Calculated properties

Compound	Symmetry	System	Functional	Remark	Substitutional energy [eV]
ordered Ge₀.₂Si₀.₈C	P3m1	Sb_Ge center, 1 in 4	PET-MAD-S 1.6 (machine-learned potential)	-	2.42
Nb₆AsP₅	C2	Zr_Nb center (site 4 of 4), 1 in 30	PBEsol	doubtful: it includes the strain energy of another functional's geometry	-0.30
HfZrS4	P-3m1	Sb substituting for Zr, 1 in 4	SevenNet-0+D3(BJ) (machine-learned potential)	-	3.84
ordered Sn₀.₅Si₀.₅O₂	P-42₁m	Ge_Sn center, 1 in 4	WC	doubtful: it includes the strain energy of another functional's geometry	-0.19
sodium thioarsenate	I-43m	Sn_As center, 1 in 4	r²SCAN	doubtful: it includes the strain energy of another functional's geometry	0.49
TiSi	Cmmm	W substituting for Ti, 1 in 16	revPBE	doubtful: it includes the strain energy of another functional's geometry	1.28
Ge	P-3m1	In substituting for Ge, under -2% of biaxial strain in the (0001) plane, 1 in 36	PBE	-	0.68
HfZrSi2O8	I-4m2	Al substituting for Si (site 1 of 2), 1 in 6	MACE-MPA-0 (machine-learned potential)	-	1.99
SnWO5	Pmc21	Nb substituting for Sn, 1 in 4	PBE	doubtful: it includes the strain energy of another functional's geometry	-4.68
In₂YAlN₄	Pm	Pb_Y center, 1 in 4	MACE-MPA-0 (machine-learned potential)	-	4.43
InGa₂PAs₂	P3m1	Cd_Ga center (next to 1 As and 3 P), 1 in 8	r²SCAN	-	0.89
Mg₃O₂Se	P-3m1	N_O center, 1 in 8	SevenNet-0 (machine-learned potential)	-	2.90